Simulation summary

the O-site F dopant in amorphous InGaZnO (In/Ga/Zn = 2/1/1) (3-fold O site, pre-defect distances 1.83/1.88 Å to Ga and 2.12 Å to In) was studied in HSE06 (remark: a learned potential made the glass; not checked against measurements; one site in one model), where its Fermi level, counted upwards from the conduction band minimum, at which the ion takes two electrons and parts into a neutral O vacancy and a distant ion (charge +1) equals 0.63 eV. Within HSE06, the O-site Cl dopant in amorphous InGaZnO (In/Ga/Zn = 1/3/2) (O site coordinated by one Ga (1.85 Å), two In (2.06, 2.12 Å) and one Zn (2.47 Å) in the pristine host) (remark: a learned potential made the glass; not checked against measurements; one site in one model) is found to have a Fermi level, counted upwards from the conduction band minimum, at which the ion takes two electrons and parts into a neutral O vacancy and a distant ion (charge +1) of -0.32 eV.